ordered ZnSe0.75S0.25 in P-43m
functional: HSE06 hybrid DFT
calculated energy gap: 2.7 eV

Au2HgSiSeTe3 in P1, on the lattice of Ag2HgSiSeTe3
functional: DFT-LDA
calculated energy gap: 0.2 eV

RbKMnF6 in F-43m, spins parallel
functional: HSE06 hybrid DFT
calculated energy gap: 5.6 eV

C10H5ClSe3 in P-1
functional: HSE06+D3
calculated energy gap: 1.6 eV

HgSc4As4Se in R3m
functional: SCAN
calculated energy gap: 1.6 eV

RhC6N6H3 in P-31m, +1.2% biaxial strain in the (0001) plane
functional: GLLB-SC
calculated energy gap: 7.5 eV

FeSi2 in P6/mmm
functional: optB88-vdW
calculated energy gap: 0.0 eV
observed: FeSi2 (β, Cmce): band gap 0.87 eV (pseudo-direct, approximate)

Fe8Ag in I4/mmm, no spin
functional: DFT (PBEsol)
calculated energy gap: 0.0 eV

Ba2TiSnO6 in Pmm2
functional: HSE06 hybrid DFT
calculated energy gap: 3.7 eV

CdZrSi2O7 in C2, -1.5% uniaxial strain along [100]
functional: HSE06 hybrid DFT
calculated energy gap: 5.5 eV

carbon disulfide in P4_2/mnm
functional: mBEEF
calculated energy gap: 3.5 eV

ordered Sn0.4Si0.2Ge0.4 in R3m, -1.2% biaxial strain in the (0001) plane
functional: TM
calculated energy gap: 0.0 eV